Calculations on electron-impact ion-pair formation from gas-phase Fe(CO)(NO) yielding Fe(CO)⁺ and NO⁻ with ωB97M-V//ωB97X-D3(BJ) (remark: not checked against measurements; unsure, as CCSD(T) disagrees; spin-contaminated) yield a thermochemical onset at 0 K of 8.48 eV.
With r2SCAN-D4//ωB97X-D3(BJ), we obtain for dissociative electron attachment to gas-phase ZrCl4(CO) yielding Cl⁻ and ZrCl3(CO) (remark: not checked against measurements) a thermochemical onset at 0 K of 0.76 eV.
With ωB97M-V//ωB97X-D3(BJ), we obtain for the gas-phase dissociative electron attachment e⁻ + AlPhCl2 → AlCl2⁻ + Ph (remark: not checked against measurements) a thermochemical onset at 0 K of 1.69 eV.
Calculations on the gas-phase dissociative electron attachment e⁻ + GaH2(PH3) → GaH2⁻ + PH3 with B2GP-PLYP-D3(BJ)//ωB97X-D3(BJ) (remark: not checked against measurements) yield a thermochemical onset at 0 K of -0.57 eV.
With CCSD(T)//ωB97X-D3(BJ), we obtain for gas-phase I⁺ formation via e⁻ + AsI → As + I⁺ + 2e⁻ (remark: not checked against measurements) a thermochemical onset at 0 K of 12.16 eV.
With r2SCAN-D4//ωB97X-D3(BJ), we obtain for the gas-phase dissociative ionization e⁻ + Ru(CO)4(thf) → Ru(CO)4⁺ + THF + 2 e⁻ (thf: tetrahydrofuran) (remark: not checked against measurements) a thermochemical onset at 0 K of 8.42 eV.
Calculations on the gas-phase dissociative ionization e⁻ + C5Me5 → C9H12⁺ (SMILES CC1=C(C)C(C)=C(C)[C]1) + CH3 + 2 e⁻ (parent molecule: pentamethylcyclopentadienyl radical) with r2SCAN-D4//ωB97X-D3(BJ) (remark: not checked against measurements; a ground state's spin is unsure) yield a thermochemical onset at 0 K of 11.13 eV.
Calculations on dissociative electron capture by gaseous TiCl3(NH2) to give TiCl2(NH2)⁻ and atomic chlorine with r2SCAN-D4//ωB97X-D3(BJ) (remark: not checked against measurements) yield a thermochemical onset at 0 K of 3.19 eV.
Calculations on the gas-phase dissociative electron attachment e⁻ + IrCp(CO)(OH2) → Ir(CO)(OH2) + Cp⁻ with r2SCAN-D4//ωB97X-D3(BJ) (remark: not checked against measurements) yield a thermochemical onset at 0 K of 1.07 eV.
With B2GP-PLYP-D3(BJ)//ωB97X-D3(BJ), we obtain for the gas-phase dissociative electron attachment e⁻ + CrOF4 → CrF4⁻ + O (remark: not checked against measurements) a thermochemical onset at 0 K of -0.08 eV.
Calculations on WI5⁺ formation from gas-phase WI6 (e⁻ + WI6 → WI5⁺ + I + 2e⁻) with PBE0-D3(BJ)//ωB97X-D3(BJ) (remark: not checked against measurements; a ground state's spin is unsure; the neutral has a lower form) yield a thermochemical onset at 0 K of 8.63 eV.
With B2GP-PLYP-D3(BJ)//ωB97X-D3(BJ), we obtain for the gas-phase dissociative ionization e⁻ + ZnH(OtBu) → ZnH⁺ + OtBu + 2 e⁻ (remark: not checked against measurements) a thermochemical onset at 0 K of 11.77 eV.
Calculations on dissociative electron capture by gaseous MnO2Cl to give MnOCl⁻ and atomic oxygen with B2GP-PLYP-D3(BJ)//ωB97X-D3(BJ) (remark: not checked against measurements; a ground state's spin is unsure; spin-contaminated) yield a thermochemical onset at 0 K of 1.17 eV.
With PBE0-D3(BJ)//ωB97X-D3(BJ), we obtain for the gas-phase dissociative electron attachment e⁻ + CuCl(py) → Cu(py)⁻ (as loosely held pieces) + Cl (py: pyridine) (remark: not checked against measurements) a thermochemical onset at 0 K of 4.10 eV.
Calculations on the gas-phase ion-pair formation e⁻ + GaF3(CO) → GaF3⁻ + CO⁺ + e⁻ with CCSD(T)//ωB97X-D3(BJ) (remark: not checked against measurements) yield a thermochemical onset at 0 K of 12.73 eV.
Calculations on the dissociative (e,2e) reaction of gas-phase C2F3 leading to neutral C2F2 and the F⁺ ion (parent molecule: trifluorovinyl radical) with ωB97M-V//ωB97X-D3(BJ) (remark: not checked against measurements) yield a thermochemical onset at 0 K of 20.60 eV.
Calculations on the reaction Rh(CO)(N2)(g) + e⁻ → Rh(N2)⁺(g) + CO(g) + 2e⁻ with PBE0-D3(BJ)//ωB97X-D3(BJ) (remark: not checked against measurements) yield a thermochemical onset at 0 K of 9.55 eV.
With r2SCAN-D4//ωB97X-D3(BJ), we obtain for the fragmentation of an isolated CHF2OCH3 molecule into CHF2⁻ and OCH3 upon electron attachment (parent molecule: difluoromethyl methyl ether) (remark: not checked against measurements) a thermochemical onset at 0 K of 3.48 eV.
Calculations on dissociative electron attachment to gas-phase PtOBr yielding O⁻ and PtBr with PBE0-D3(BJ)//ωB97X-D3(BJ) (remark: not checked against measurements; a ground state's spin is unsure) yield a thermochemical onset at 0 K of 2.51 eV.
With ωB97M-V//ωB97X-D3(BJ), we obtain for the gas-phase dissociative electron attachment e⁻ + BMe2(OiPr) → BMe2 + OiPr⁻ (remark: not checked against measurements) a thermochemical onset at 0 K of 4.21 eV.
With ωB97M-V//ωB97X-D3(BJ), we obtain for the gas-phase dissociative electron attachment e⁻ + SnH(OMe) → SnH + OCH3⁻ (remark: not checked against measurements) a thermochemical onset at 0 K of 1.75 eV.
With ωB97M-V//ωB97X-D3(BJ), we obtain for e + InCl3(pyridine) → InCl3⁻ + pyridine (dissociative attachment, gas phase) (py: pyridine) (remark: not checked against measurements) a thermochemical onset at 0 K of -1.01 eV.
With CCSD(T)//ωB97X-D3(BJ), we obtain for the gas-phase dissociative electron attachment e⁻ + MoO(OMe) → Mo(OMe) + O⁻ (remark: not checked against measurements; some of this molecule's thresholds have a large triples correction) a thermochemical onset at 0 K of 5.50 eV.
Calculations on the gas-phase ion-pair formation e⁻ + GaCl2(dmp) → GaCl2⁻ + dmp⁺ (rearranged) + e⁻ (dmp: 3-dimethylaminopropyl) with ωB97M-V//ωB97X-D3(BJ) (remark: not checked against measurements) yield a thermochemical onset at 0 K of 6.00 eV.
Calculations on the gas-phase ion-pair formation e⁻ + GaMe(OAc) → GaMe⁺ + OAc⁻ + e⁻ with CCSD(T)//ωB97X-D3(BJ) (remark: not checked against measurements) yield a thermochemical onset at 0 K of 7.79 eV.
Calculations on the gas-phase dissociative ionization e⁻ + NEtMe2 → NEtMe⁺ (rearranged) + CH3 + 2 e⁻ (parent molecule: ethyldimethylamine) with CCSD(T)//ωB97X-D3(BJ) yield a thermochemical onset at 0 K of 8.48 eV.
With CCSD(T)//ωB97X-D3(BJ), we obtain for e + Rh(PF3) → Rh+ + PF3- + e (ion-pair production, gas phase) (remark: not checked against measurements; an atom's spin-orbit lowering may be too small) a thermochemical onset at 0 K of 10.12 eV.
Calculations on the gas-phase dissociative electron attachment e⁻ + RuCpMe(CO) → RuCpMe⁻ + CO with PBE0-D3(BJ)//ωB97X-D3(BJ) (remark: not checked against measurements; a ground state's spin is unsure) yield a thermochemical onset at 0 K of 1.72 eV.
Calculations on the gas-phase dissociative ionization e⁻ + MoCp → Mo⁺ + Cp + 2 e⁻ with r2SCAN-D4//ωB97X-D3(BJ) (remark: not checked against measurements) yield a thermochemical onset at 0 K of 9.57 eV.
With ωB97M-V//ωB97X-D3(BJ), we obtain for the gas-phase dissociative electron attachment e⁻ + FeCpMe(CO) → FeCp(CO)⁻ + CH3 (remark: not checked against measurements; spin-contaminated) a thermochemical onset at 0 K of 1.34 eV.
Calculations on the gas-phase dissociative ionization e⁻ + C2H → CH⁺ + C + 2 e⁻ (parent molecule: ethynyl radical) with ωB97M-V//ωB97X-D3(BJ) (remark: not checked against measurements) yield a thermochemical onset at 0 K of 18.12 eV.
Calculations on the gas-phase reaction e + MnO3Cl → MnO3⁺ + Cl + 2e with rearrangement of the fragment ion with ωB97M-V//ωB97X-D3(BJ) (remark: not checked against measurements; unsure, as CCSD(T) disagrees; the double hybrid and the other functionals disagree; spin-contaminated) yield a thermochemical onset at 0 K of 12.28 eV.